Simulation summary

Formula; Space group; System; Functional; Result
AlIn3N2Sb2; Cm, monoclinic; -; PBEsol; "crystal density 6.196 g/cm³; mean distance to the closest neighbouring atom 2.234 Å; a-axis lattice constant 13.58 Å; b-axis length 3.926 Å; c-axis lattice parameter 6.785 Å; conventional unit-cell parameter β 107.7 deg"
Hf2MoPt; Fm-3m, cubic; -; r2SCAN; "crystal density 15.19 g/cm³; mean distance to the closest neighbouring atom 2.844 Å; a-axis lattice constant 6.569 Å; average nearest-neighbor distance at the 8-coordinate Pt site 2.844 Å"
Zr4PN3; Pm-3m; -; PBEsol; "crystal density 6.759 g/cm³; mean distance to the closest neighbouring atom 2.378 Å; a-axis lattice constant 4.756 Å; mean separation ⟨d⟩ between phosphorus and its 6 closest neighbors 2.378 Å; mean separation ⟨d⟩ between nitrogen and its 6 closest neighbors 2.378 Å"
CaSiGeO5; C2/c; -; r2SCAN; "crystal density 4.237 g/cm³; mean distance to the closest neighbouring atom 1.753 Å; a-axis lattice constant 6.482 Å; b-axis length 8.606 Å; c-axis lattice parameter 6.768 Å; conventional unit-cell parameter β 113.5 deg"
CdN2Na4; R-3m, rhombohedral; -; r2SCAN; "crystal density 3.223 g/cm³; mean distance to the closest neighbouring atom 2.290 Å; a-axis lattice constant 4.363 Å; c-axis lattice parameter 21.79 Å; avg. 1NN shell distance (Na site) 2.714 Å"
LaSc3N4; P-6m2; -; r2SCAN; "crystal density 4.347 g/cm³; mean distance to the closest neighbouring atom 2.190 Å; a-axis lattice constant 3.905 Å; c-axis lattice parameter 9.541 Å; average nearest-neighbor distance at the 5-coordinate La site 2.395 Å"
AgBeCuS4Si; I-4, tetragonal; -; r2SCAN; "crystal density 3.907 g/cm³; mean distance to the closest neighbouring atom 2.217 Å; a-axis lattice constant 5.041 Å; c-axis lattice parameter 11.26 Å; mean separation ⟨d⟩ between copper and its 4 closest neighbors 2.316 Å; mean separation ⟨d⟩ between silver and its 4 closest neighbors 2.482 Å"
Ti6Al2O; Fm-3m; -; r2SCAN; "crystal density 4.394 g/cm³; mean distance to the closest neighbouring atom 2.282 Å; a-axis lattice constant 8.142 Å; average nearest-neighbor distance at the 6-coordinate O site 2.112 Å"
AsO6SbSr; P312, trigonal; -; r2SCAN; "crystal density 5.195 g/cm³; mean distance to the closest neighbouring atom 1.940 Å; a-axis lattice constant 5.088 Å; c-axis lattice parameter 5.421 Å; average nearest-neighbor distance at the 6-coordinate Sr site 2.537 Å"
BaSc2Y; P4/mmm, tetragonal; -; r2SCAN; "crystal density 3.806 g/cm³; mean distance to the closest neighbouring atom 3.442 Å; a-axis lattice constant 4.027 Å; c-axis lattice parameter 8.507 Å; average nearest-neighbor distance at the 13-coordinate Sc site 3.697 Å"
AsBi2SbSe2Te4; Pm, monoclinic; -; r2SCAN+D3(BJ); "crystal density 6.879 g/cm³; mean distance to the closest neighbouring atom 2.916 Å; a-axis lattice constant 7.297 Å; b-axis length 4.186 Å; c-axis lattice parameter 10.43 Å; conventional unit-cell parameter β 103.5 deg"
Mg3Se4Sn; Cmmm, orthorhombic; -; r2SCAN; "crystal density 4.703 g/cm³; mean distance to the closest neighbouring atom 2.766 Å; a-axis lattice constant 7.998 Å; b-axis length 11.26 Å; c-axis lattice parameter 3.978 Å; average nearest-neighbor distance at the 6-coordinate Mg site 2.786 Å"
H2Lu2SeTe; P-6m2, hexagonal; superlattice with a 2 + 2 repeat; r2SCAN; "crystal density 9.162 g/cm³; mean distance to the closest neighbouring atom 2.461 Å; a-axis lattice constant 3.822 Å; c-axis lattice parameter 16.00 Å; mean separation ⟨d⟩ between tellurium and its 12 closest neighbors 3.043 Å; mean separation ⟨d⟩ between selenium and its 12 closest neighbors 2.916 Å"
BiCdLi; F-43m, cubic; -; PBEsol; "crystal density 6.932 g/cm³; mean distance to the closest neighbouring atom 2.945 Å; a-axis lattice constant 6.801 Å; average nearest-neighbor distance at the 8-coordinate Bi site 2.945 Å"
V3Cu; Cmmm; -; r2SCAN; "crystal density 7.040 g/cm³; mean distance to the closest neighbouring atom 2.485 Å; a-axis lattice constant 3.080 Å; b-axis length 3.900 Å; c-axis lattice parameter 8.499 Å; average nearest-neighbor distance at the 8-coordinate Cu site 2.548 Å"
AuGaSTe; I212121, orthorhombic; -; r2SCAN; "crystal density 6.952 g/cm³; mean distance to the closest neighbouring atom 2.467 Å; a-axis lattice constant 5.872 Å; b-axis length 6.102 Å; c-axis lattice parameter 11.37 Å; average nearest-neighbor distance at the 4-coordinate Au site 2.645 Å"